DFT results

Calculations on Cu diffusion along the coincidence interface of Ru(0001) with bcc Ta(110) (6:5 surface unit cells, twist angle 19.5°, in-plane strain in Ta of 0.2% and -1.8%) with PBEsol (remark: the same calculation in r2SCAN missed its lab check; an idealized interface; metastable, as the host can rebuild around the defect; may depend on the cell's width) yield an E_m^[01-10] (Cu interstitial/interstitialcy) of 1.22 eV. Calculations on a short-circuited Mo(110)/Hf0.5Zr0.5O2(001)/Mo(110) capacitor with a polar Pca2_1 film (8 cation planes thick, ordered alloy, bcc Mo strained to fit the film, abrupt single-domain model, polarization counted from cubic fluorite, with Mo in place of all the outermost cations and 1 O added for each outermost cation at its top interface, polarized away from the top interface, at the interface that the polarization points toward) with r2SCAN+rVV10 (remark: not checked against measurements; the film became distorted at an interface; the film reconstructed here) yield a 2D density of Zr(film)···Mo(electrode) close contacts of 13.9 per nm², a length of the shortest contact between zirconium in the film and molybdenum in the electrode of 2.82 Å and an average length of interfacial contacts between Zr atoms of the film and Mo atoms of the electrode of 3.21 Å. With PBEsol on r2SCAN geometries, we obtain for Au diffusing by the vacancy mechanism in RuSi (Pm-3m) (replacing ruthenium, with a ruthenium-site vacancy as its partner) (remark: not checked against measurements; an upper bound; activation energies built on it missed their lab check) a migration barrier in all three dimensions of 3.91 eV and a maximum saddle-point energy of the dopant-moving jumps, with the lowest dopant–vacancy pair as zero of 2.13 eV. Calculations on the Zn_Ti defect in antiferrodistortive SrTiO3 (total spin moment of 0 μB in the 0 charge state and 1 μB in the -1 charge state) with HISS (remark: one charge is never the lowest (negative U); depends on the cell's size; may include a distortion of the host itself) yield a generalised configuration coordinate offset ΔQ between the 0 and -1 charge states of 5.78 amu^½ Å and a largest atomic displacement between the 0 and -1 charge states of 1.13 Å.